transition-state theory on rev-vdW-DF2//r2SCAN+rVV10 gives the reaction Si-H* + AlCl3 → Si-AlCl2* + HCl (ligand exchange on a hydrogen-ended surface) on Si0.5Ge0.5 (100) (2x1, H termination, 1 H/dimer atom) (1.22 nm² surface cell) (remark: not checked against measurements; one random arrangement of the alloy; the products lie above the transition state) a decadic logarithm of the rate per available site in 1/s, from the gas phase over the barrier, at 1 Torr and 100 °C of -7.2, a decadic logarithm of the rate per available site in 1/s, from the gas phase over the barrier, at 1 Torr and 200 °C of -5.3, a decadic logarithm of the rate per available site in 1/s, from the gas phase over the barrier, at 1 Torr and 300 °C of -4.0, a decadic logarithm of the rate per available site in 1/s, from the gas phase over the barrier, at 1 Torr and 400 °C of -3.0, a base-10 logarithm of the rate constant (s⁻¹) at 100 °C, with the adsorbed state as the initial state of -4.6 and a base-10 logarithm of the rate constant (s⁻¹) at 200 °C, with the adsorbed state as the initial state of -0.9.
RPBE//rev-vdW-DF2 predicts that the reaction SiH3Cl* → SiH2Cl* + H* on Si-terminated tetragonal WSi2(112) precovered with 4.8 CH3 per nm² (1.24 nm² cell) (remark: the surface itself rearranges; the layer rearranges into a higher form than its reference, and a lower one may exist; the clean surface's value is doubtful; it binds differently on the clean surface) has a ΔΔE_TS (covered − clean, each vs. gas phase) of 1.67 eV.
RPBE//r2SCAN+rVV10 predicts that pristine bixbyite Y2O3(111) after O-to-S substitution at 9.3 sites per nm² (1.94 nm² surface cell) (remark: a rebuilt layer, which a real surface needn't reach) has a shift of the vacuum level from the unmodified surface, relative to the potential deep in the slab of 1.50 eV.
r2SCAN molecular dynamics predicts that the recoil ejection of Cl from the surface of initially bare Al(111), then modified (added Cl: 3.6 per nm²) (kick along the outward normal to the Cl atom, which has 1 Cl-Al bond to the surface and is outermost, 0.83 nm² cell at 0 K) (remark: this method missed its lab check on differences between elements' cohesive energies) has a threshold recoil energy (at which the Cl leaves as fragment of 1 Cl and 1 Al) of 4.03 eV.
rev-vdW-DF2 gives the band of the O-H stretch of hydrogen-bonded OH bonded to Si (one mode per cell) at the reacting site before the step O-H* + O-MoO2Cl* → (O)2MoO2* + HCl (earlier: MoO2Cl2 binds at O-H and loses Cl as HCl) on OH/H-terminated Si(100)-(2×1) (one of each per dimer, all OH on the same side of the dimer row) (cell area 1.2 nm²) (remark: not checked against measurements) an IR band intensity per simulation cell (electric field along the surface normal) of 66 km/mol.
rev-vdW-DF2 gives the band of the symmetric N-C stretch of CH3 bonded to N (one mode per cell) at the reacting site after the step SiMe3(NMe2) → SiMe3* + NMe2* on Cu(111) (clean) (cell area 0.9 nm²) (remark: not checked against measurements; the product may have lower forms) an IR band intensity per simulation cell (electric field along the surface normal) of 10 km/mol.
r2SCAN meta-GGA gives the H interstitial at the SiO2/Si0.75Ge0.25(001) interface (Si0.75Ge0.25 strained to Si) (0.9 Å inside a-SiO2 from interface 2, coordinated by 1 O (q = +1) or 1 Si (q = -1)) (remark: one site in one model; shallow levels aren't counted; its rebonding leaves an atom further out short of a bond; a lower state of another sort isn't counted) a stable charge state q at EF = EV (Si0.75Ge0.25) of 1 e and a stable charge state at the CBM of Si0.75Ge0.25 of -1 e.
r2SCAN meta-GGA predicts that an In atom (bonded to 5 O; 3.29 Å from the defect) at an O vacancy (charge +2; the missing O was bonded to 4 In; nearest metals In at 2.2 Å, In at 2.4 Å, In at 2.7 Å, In at 2.7 Å and In at 3.3 Å) in amorphous In-Ga-O with In:Ga = 3:1 (remark: such values missed their lab check, which had only other elements; a learned potential made the glass; includes a lasting rearrangement of the glass) has a ¹¹⁵In quadrupolar coupling constant C_Q of 147 MHz and an electric field gradient asymmetry parameter of 0.78.